DFT results

At the r2SCAN meta-GGA level, Si4P4SeS in Cm shows a magnetic moment per atom of 0.00 Bohr magnetons per atom.